Calculated properties

crystal & symmetry & method & bulk modulus [GPa] \\
\hline
Rb$_2$Te$_3$Zr & P2$_1$/c, No. 14 & DFT (r2SCAN) & 16 \\
Cd$_3$Se$_4$TeZn$_2$ & Imm2, No. 44 & r2SCAN+rVV10 & 55 \\
Ca3Al2O6 & P21 & DFT (r2SCAN) & 83 \\
LiNiRuSi & F$\bar{4}$3m, No. 216 & DFT (r2SCAN) & 195 \\
Cu3Au-type CrPt$_3$ & - & DFT (r2SCAN) & 237 \\
Y2AgZn16 & R3m & DFT (r2SCAN) & 96 \\
Co$_3$MgNi$_8$O$_{32}$P$_8$ & P1, No. 1 & r2SCAN+U & 108 \\
BiLaO$_3$ & C2/c, No. 15 & r2SCAN+rVV10 & 48 \\
InScSe$_3$ & Fddd, No. 70 & DFT (r2SCAN) & 42 \\
CrF$_4$Rb & C2/c, No. 15 & r2SCAN+U & 42 \\
HfISe & P4$_2$/mmc, No. 131 & DFT (r2SCAN) & 43 \\
Ba$_3$O$_6$Sc$_2$ & I4/mmm, No. 139 & DFT (r2SCAN) & 102 \\
monoclinic TlCuSO$_5$H & No. 11 & r2SCAN+U+rVV10 & 46 \\
AgAuSe & Cmcm, No. 63 & DFT (r2SCAN) & 35 \\
Mg3(BO3)2 & Pnnm & r2SCAN+rVV10 & 139 \\
CoGeNa$_2$O$_4$ & Pc, No. 7 & r2SCAN+U & 77 \\
niobium monohydride & Cmme, No. 67 & DFT (r2SCAN) & 187 \\
cadmium metagermanate ilmenite & - & r2SCAN+U & 176 \\
Ba4Nb25O40 & P2/m & DFT (r2SCAN) & 186 \\
GeSc$_4$Se$_3$ & P2/c, No. 13 & DFT (r2SCAN) & 83 \\
FeSb$_2$Ti$_4$ & I4/mcm, No. 140 & DFT (PBEsol) & 98 \\
Ca$_2$GaNSn & P2$_1$/m, No. 11 & r2SCAN+rVV10 & 55 \\
magnesium cyanamide & R$\bar{3}$m, No. 166 & r2SCAN+rVV10 & 109 \\
BaGa4Se7 & Pc & DFT (r2SCAN) & 31 \\